PBEsol predicts that rutile GeO$_2$ [P4$_2$/mnm, tetragonal] (+1.8% shear deformation between [001] and [100]) has a strain energy per atom of 1.352 meV per atom and a shear stress τ of 2.549 GPa. CHGNet 0.3.0 (machine-learned potential) predicts that β-MgAgSb [P4/nmm] (+2.25% biaxial strain in the (100) plane, other dimensions held) has a strain energy per atom of 5.749 meV per atom and a ⟨σ$_∥$⟩ (tension positive) of 1.720 GPa. PBEsol predicts that ordered Rb$_{0.5}$K$_{2.5}$P [P3m1, trigonal] (-0.75% biaxial strain parallel to (0001)) has a strain energy per atom of 0.472 meV per atom and a ⟨σ$_∥$⟩ (tension positive) of -0.293 GPa. rev-vdW-DF2 predicts that HfZrPtSe$_6$ [P3m1, trigonal] (+0.5% biaxial strain parallel to (0001)) has a strain energy per atom of 0.554 meV per atom and a ⟨σ$_∥$⟩ (tension positive) of 0.724 GPa.